r2SCAN gives tetragonal ZrPt6Cd (P4/mmm) a calculated band-gap energy (incl. SOC) of 0.00 eV.

r2SCAN predicts that rhombohedral Sc2BiS (R-3m) (remark: metallic, and in good metals electrons carry most of the heat) has a Pugh ratio (K/G) of 1.67, a speed of longitudinal sound waves of 4.80 km s⁻¹, a shear wave velocity of 2.77 km s⁻¹, a mean sound speed of 3.08 km s⁻¹, a Debye temperature T_D of 327 K and a glass limit of κ_lat of 0.73 W/mK.